Calculated properties

C at the Σ7 (321)[-111] symmetric tilt grain boundary in fcc Ir (1.21 solute atoms per nm²) was studied in RPBE (remark: the same calculation in r2SCAN missed its lab check), where its segregation energy from its most stable site in bulk Ir (negative if bound) (most stable site) equals -1.28 eV.